Simulation summary

* C10H4F2O2Se (space group Pnma): LDA mean electron effective mass 2.87 m_e
* trigonal MnMgBr6 (space group P312): AM05 (remark: doubtful: the gap is so narrow that the bands may be inverted) mean electron effective mass 1.33 m_e